Computed values

When a freestanding 0.42-nm-thick (110)-oriented thin film of IrAl (space group Pm-3m, no. 221) (2-atomic-layer film with current flowing along [001] at 300 K) is calculated with DFT (r2SCAN) (remark: not checked against measurements), the G_ball/W is 5.62 G₀/nm, the Sharvin conductance per unit area is 1.03 ×10¹⁵ S/m², the area-normalized ballistic conductance relative to bulk is 3.19 and the conductivity relative to bulk at the same constant relaxation time is 2.20.
When a freestanding 0.81-nm-thick (110)-oriented thin film of NiAl (space group Pm-3m, no. 221) (4-atomic-layer film with current flowing along [1-10] at 300 K) is calculated with DFT (r2SCAN) (remark: not checked against measurements), the G_ball/W is 11.0 G₀/nm, the Sharvin conductance per unit area is 1.05 ×10¹⁵ S/m², the area-normalized ballistic conductance relative to bulk is 1.02 and the conductivity relative to bulk at the same constant relaxation time is 0.889.
When a freestanding 0.56-nm-thick (10-10)-oriented thin film of MoP (space group P-6m2, no. 187) (thickness: 4 atomic layers, surfaces: nonequivalent, top termination: P, temperature: 300 K, current direction: [1-210]) is calculated with PBEsol + non-self-consistent spin-orbit coupling on rescaled r2SCAN geometries (remark: not checked against measurements), the G_ball/W is 3.89 G₀/nm, the Sharvin conductance per unit area is 0.542 ×10¹⁵ S/m², the area-normalized ballistic conductance relative to bulk is 0.864 and the conductivity relative to bulk at the same constant relaxation time is 0.545.
We ran DFT (r2SCAN) on a free-standing 2.27 nm thick (111) film of Cu (space group Fm-3m) (11 atomic layers, 300 K, current along [10-1]) (remark: not checked against measurements) and found that its Sharvin conductance per width GSh/W at a Fermi-level offset of -0.2 eV is 33.8 G₀/nm, its Sharvin conductance per width GSh/W at a Fermi-level offset of -0.1 eV is 34.2 G₀/nm, its Sharvin conductance per width GSh/W at a Fermi-level offset of +0.1 eV is 34.9 G₀/nm and its Sharvin conductance per width GSh/W at a Fermi-level offset of +0.2 eV is 34.8 G₀/nm.
We ran DFT (r2SCAN) on a freestanding 0.7-nm-thick (10-10)-oriented thin film of Ru (space group P6_3/mmc, no. 194) (atomic layers: 6, termination: Ru on both faces, cut 0.78 Å above the adjacent layer, top-face adsorbate: ordered O, 8.7 at./nm², temperature: 300 K, transport direction: [0001]) (remark: not checked against measurements; magnetic here, unlike the bulk, perhaps spuriously; functionals differ widely on its moments) and found that its Sharvin conductance per width GSh/W at a Fermi-level offset of -0.2 eV is 6.03 G₀/nm, its Sharvin conductance per width GSh/W at a Fermi-level offset of -0.1 eV is 6.63 G₀/nm, its Sharvin conductance per width GSh/W at a Fermi-level offset of +0.1 eV is 6.21 G₀/nm and its Sharvin conductance per width GSh/W at a Fermi-level offset of +0.2 eV is 6.55 G₀/nm.
When a freestanding 0.42-nm-thick (110)-oriented thin film of Al (space group Fm-3m, no. 225) (3-atomic-layer film with current flowing along [001] at 300 K) is calculated with PBEsol on rescaled r2SCAN geometries (remark: not checked against measurements), the G_ball/W is 6.75 G₀/nm, the Sharvin conductance per unit area is 1.23 ×10¹⁵ S/m², the area-normalized ballistic conductance relative to bulk is 0.793 and the conductivity relative to bulk at the same constant relaxation time is 0.662.
When a free-standing 1.02 nm thick (100) film of Al3Sc (space group Pm-3m) (5 atomic layers, both faces Al-terminated, with 6 O atoms/nm² adsorbed in an ordered layer on the top face, 300 K, current along [011]) is calculated with RPBE on rescaled r2SCAN geometries (remark: not checked against measurements), the G_ball/W is 5.72 G₀/nm, the Sharvin conductance per unit area is 0.428 ×10¹⁵ S/m², the area-normalized ballistic conductance relative to bulk is 0.763, the conductivity relative to bulk at the same constant relaxation time is 0.654 and the ballistic conductance ratio G/G_clean (same crystallographic direction) is 0.793.
We ran PBEsol + non-self-consistent spin-orbit coupling on rescaled r2SCAN geometries on a freestanding 0.77-nm-thick (100)-oriented thin film of Ir (space group Fm-3m, no. 225) (slab of 4 atomic layers, ordered O adlayer (6.7 atoms/nm²) on the top surface, 300 K, transport along [011]) (remark: not checked against measurements) and found that its Sharvin conductance per width GSh/W at a Fermi-level offset of -0.2 eV is 12.9 G₀/nm, its Sharvin conductance per width GSh/W at a Fermi-level offset of -0.1 eV is 12.2 G₀/nm, its Sharvin conductance per width GSh/W at a Fermi-level offset of +0.1 eV is 11.9 G₀/nm and its Sharvin conductance per width GSh/W at a Fermi-level offset of +0.2 eV is 11.7 G₀/nm.
We ran PBEsol on rescaled r2SCAN geometries on a free-standing 1.9 nm thick (110) film of RuAl (space group Pm-3m) (9 atomic layers, 300 K, current along [1-10]) (remark: not checked against measurements; functionals differ widely on its moments) and found that its Sharvin conductance per width GSh/W at a Fermi-level offset of -0.2 eV is 24.8 G₀/nm, its Sharvin conductance per width GSh/W at a Fermi-level offset of -0.1 eV is 23.8 G₀/nm, its Sharvin conductance per width GSh/W at a Fermi-level offset of +0.1 eV is 20.6 G₀/nm and its Sharvin conductance per width GSh/W at a Fermi-level offset of +0.2 eV is 17.4 G₀/nm.
We ran PBEsol on rescaled r2SCAN geometries on a freestanding 2.98-nm-thick (100)-oriented thin film of Ta (space group Im-3m, no. 229) (18-atomic-layer film with current flowing along [011] at 300 K) (remark: not checked against measurements) and found that its G_ball/W is 49.7 G₀/nm, its Sharvin conductance per unit area is 1.30 ×10¹⁵ S/m², its area-normalized ballistic conductance relative to bulk is 0.728 and its conductivity relative to bulk at the same constant relaxation time is 0.646.
We ran RPBE on rescaled r2SCAN geometries on a freestanding 1.84-nm-thick (110)-oriented thin film of CuAl2 (space group I4/mcm, no. 140) (17 atomic layers, Al termination on both faces, as-cut d12 = 1.35 Å to the subsurface Al layer, ordered N overlayer on the top face, coverage 4.9 atoms nm⁻², T = 300 K, I ∥ [001]) (remark: not checked against measurements) and found that its G_ball/W is 13.6 G₀/nm, its Sharvin conductance per unit area is 0.563 ×10¹⁵ S/m², its area-normalized ballistic conductance relative to bulk is 0.499, its conductivity relative to bulk at the same constant relaxation time is 0.305 and its ballistic conductance ratio G/G_clean (same crystallographic direction) is 0.651.
We ran RPBE on rescaled r2SCAN geometries on a free-standing 1.55 nm thick (111) film of NiSi2 (space group Fm-3m) (15 atomic layers, both faces Si-terminated and cut 0.78 Å above the next Ni layer, 300 K, current along [1-21]) (remark: not checked against measurements) and found that its Sharvin conductance per width GSh/W at a Fermi-level offset of -0.2 eV is 8.75 G₀/nm, its Sharvin conductance per width GSh/W at a Fermi-level offset of -0.1 eV is 9.53 G₀/nm, its Sharvin conductance per width GSh/W at a Fermi-level offset of +0.1 eV is 10.8 G₀/nm and its Sharvin conductance per width GSh/W at a Fermi-level offset of +0.2 eV is 11.0 G₀/nm.